DFT results

1. VCrIr2 in P4/mmm: DFT (r2SCAN) n(V 3d) per atom summed over filled states 3.8, E_F-referenced center of mass of the occupied V 3d partial DOS -2.43 eV, n(Cr 3d) per atom summed over filled states 5.0, E_F-referenced center of mass of the occupied Cr 3d partial DOS -2.33 eV, n(Ir 5d) per atom summed over filled states 7.9, E_F-referenced center of mass of the occupied Ir 5d partial DOS -3.58 eV
2. BaIr2Al5 in Immm: DFT (r2SCAN) n(Ba 5p) per atom summed over filled states 6.0, E_F-referenced center of mass of the occupied Ba 5p partial DOS -13.49 eV, n(Ir 5d) per atom summed over filled states 8.3, E_F-referenced center of mass of the occupied Ir 5d partial DOS -3.27 eV, n(Al 3p) per atom summed over filled states 2.2, E_F-referenced center of mass of the occupied Al 3p partial DOS -3.27 eV
3. C14H10CdN2O5 in P2/c: r²SCAN+rVV10 n(C 2p) per atom summed over filled states 2.6, occupied C 2p band center relative to the valence band maximum -4.93 eV, n(O 2p) per atom summed over filled states 4.8, occupied O 2p band center relative to the valence band maximum -3.95 eV
4. La10Ga3Bi3 in P-62m: DFT (r2SCAN) n(Ga 4p) per atom summed over filled states 2.2, E_F-referenced center of mass of the occupied Ga 4p partial DOS -0.90 eV, n(Bi 6s) per atom summed over filled states 1.6, E_F-referenced center of mass of the occupied Bi 6s partial DOS -10.91 eV, n(Bi 6p) per atom summed over filled states 3.6, E_F-referenced center of mass of the occupied Bi 6p partial DOS -2.54 eV
5. SrPt2Al3 in C2/m: DFT (r2SCAN) n(Pt 5d) per atom summed over filled states 9.1, E_F-referenced center of mass of the occupied Pt 5d partial DOS -3.86 eV, n(Al 3p) per atom summed over filled states 2.3, E_F-referenced center of mass of the occupied Al 3p partial DOS -3.49 eV
6. Mn4Si5O15 in P-1: r²SCAN+U n(Mn 3d) per atom summed over filled states 5.0, occupied Mn 3d band center relative to the valence band maximum -3.07 eV, n(Si 3p) per atom summed over filled states 0.9, occupied Si 3p band center relative to the valence band maximum -5.72 eV, n(O 2p) per atom summed over filled states 5.2, occupied O 2p band center relative to the valence band maximum -4.05 eV
7. ErPtSi in Pnma: DFT (r2SCAN) n(Er 5d) per atom summed over filled states 2.2, E_F-referenced center of mass of the occupied Er 5d partial DOS -3.12 eV, n(Pt 5d) per atom summed over filled states 8.9, E_F-referenced center of mass of the occupied Pt 5d partial DOS -4.11 eV, n(Si 3p) per atom summed over filled states 3.0, E_F-referenced center of mass of the occupied Si 3p partial DOS -3.49 eV
8. YMgPt2Ga2 in P-3m1: DFT (r2SCAN) n(Ga 4p) per atom summed over filled states 2.5, E_F-referenced center of mass of the occupied Ga 4p partial DOS -3.32 eV
9. Rb6AuI2Cl3 in C2/m: r²SCAN+rVV10 n(Cl 3p) per atom summed over filled states 5.8, occupied Cl 3p band center relative to the valence band maximum -1.97 eV
10. CaRuSi3 in I4mm: DFT (r2SCAN) n(Ru 4d) per atom summed over filled states 7.7, E_F-referenced center of mass of the occupied Ru 4d partial DOS -2.73 eV, n(Si 3p) per atom summed over filled states 2.8, E_F-referenced center of mass of the occupied Si 3p partial DOS -3.73 eV
11. ScCoB in Pnma: DFT (r2SCAN) n(Sc 3d) per atom summed over filled states 1.8, E_F-referenced center of mass of the occupied Sc 3d partial DOS -2.18 eV, n(Co 3d) per atom summed over filled states 7.9, E_F-referenced center of mass of the occupied Co 3d partial DOS -1.87 eV, n(B 2p) per atom summed over filled states 2.7, E_F-referenced center of mass of the occupied B 2p partial DOS -3.05 eV
12. Sr2MnPt4Si3 in P-4m2: DFT (r2SCAN) n(Mn 3d) per atom summed over filled states 5.5, E_F-referenced center of mass of the occupied Mn 3d partial DOS -3.36 eV, n(Pt 5d) per atom summed over filled states 9.1, E_F-referenced center of mass of the occupied Pt 5d partial DOS -4.02 eV, n(Si 3p) per atom summed over filled states 3.1, E_F-referenced center of mass of the occupied Si 3p partial DOS -3.78 eV
13. PtCuSi in F-43m: DFT (r2SCAN) n(Pt 5d) per atom summed over filled states 9.0, E_F-referenced center of mass of the occupied Pt 5d partial DOS -4.42 eV, n(Cu 3d) per atom summed over filled states 9.7, E_F-referenced center of mass of the occupied Cu 3d partial DOS -3.63 eV, n(Si 3p) per atom summed over filled states 3.1, E_F-referenced center of mass of the occupied Si 3p partial DOS -4.89 eV
14. C12H14N2O2S2 in P-1: r²SCAN+rVV10 n(C 2p) per atom summed over filled states 2.7, occupied C 2p band center relative to the valence band maximum -5.16 eV, n(H 1s) per atom summed over filled states 0.7, occupied H 1s band center relative to the valence band maximum -5.80 eV, n(O 2p) per atom summed over filled states 4.5, occupied O 2p band center relative to the valence band maximum -4.29 eV
15. Ni2IrGa3 in P4/mmm: DFT (r2SCAN) n(Ga 4p) per atom summed over filled states 2.3, E_F-referenced center of mass of the occupied Ga 4p partial DOS -5.01 eV
16. Ba2Al2Si3 in C2/m: DFT (r2SCAN) n(Ba 5p) per atom summed over filled states 6.0, E_F-referenced center of mass of the occupied Ba 5p partial DOS -13.49 eV, n(Al 3p) per atom summed over filled states 2.1, E_F-referenced center of mass of the occupied Al 3p partial DOS -3.75 eV, n(Si 3p) per atom summed over filled states 3.5, E_F-referenced center of mass of the occupied Si 3p partial DOS -1.99 eV
17. KY(SeO4)2 in C2/m: DFT (r2SCAN) n(O 2p) per atom summed over filled states 4.9, occupied O 2p band center relative to the valence band maximum -1.92 eV
18. Cs3Al2F9 in P6_3/mmc: DFT (r2SCAN) n(Cs 5p) per atom summed over filled states 5.9, occupied Cs 5p band center relative to the valence band maximum -4.12 eV, n(Al 3p) per atom summed over filled states 0.5, occupied Al 3p band center relative to the valence band maximum -2.87 eV, n(F 2p) per atom summed over filled states 5.7, occupied F 2p band center relative to the valence band maximum -1.33 eV
19. Ca2N2Se in P-1: DFT (r2SCAN) n(N 2p) per atom summed over filled states 3.8, occupied N 2p band center relative to the valence band maximum -5.25 eV, n(Se 4p) per atom summed over filled states 5.4, occupied Se 4p band center relative to the valence band maximum -2.52 eV
20. Ca4LaGa5 in P4/mmm: DFT (r2SCAN) n(La 5d) per atom summed over filled states 2.2, E_F-referenced center of mass of the occupied La 5d partial DOS -2.00 eV, n(La 4f) per atom summed over filled states 0.2, E_F-referenced center of mass of the occupied La 4f partial DOS -1.01 eV, n(Ga 4s) per atom summed over filled states 1.5, E_F-referenced center of mass of the occupied Ga 4s partial DOS -5.86 eV
21. VRh4Al5 in P4/mmm: DFT (r2SCAN) n(V 3d) per atom summed over filled states 4.0, E_F-referenced center of mass of the occupied V 3d partial DOS -1.57 eV, n(Rh 4d) per atom summed over filled states 8.5, E_F-referenced center of mass of the occupied Rh 4d partial DOS -3.48 eV, n(Al 3p) per atom summed over filled states 2.1, E_F-referenced center of mass of the occupied Al 3p partial DOS -4.45 eV
22. T′-La2PdO4 in I4/mmm: DFT (r2SCAN) n(La 5d) per atom summed over filled states 1.2, E_F-referenced center of mass of the occupied La 5d partial DOS -2.54 eV, n(La 4f) per atom summed over filled states 0.2, E_F-referenced center of mass of the occupied La 4f partial DOS -1.61 eV, n(Pd 4d) per atom summed over filled states 8.5, E_F-referenced center of mass of the occupied Pd 4d partial DOS -2.47 eV
23. Tl3MnCl7 in P4/mbm: r²SCAN+U+rVV10 n(Tl 6s) per atom summed over filled states 1.9, occupied Tl 6s band center relative to the valence band maximum -3.09 eV, n(Tl 6p) per atom summed over filled states 0.7, n(Mn 3d) per atom summed over filled states 5.1, occupied Mn 3d band center relative to the valence band maximum -4.38 eV, n(Cl 3p) per atom summed over filled states 5.4
24. K2H7P3O9 in P-1: DFT (r2SCAN) n(O 2p) per atom summed over filled states 5.0, occupied O 2p band center relative to the valence band maximum -2.18 eV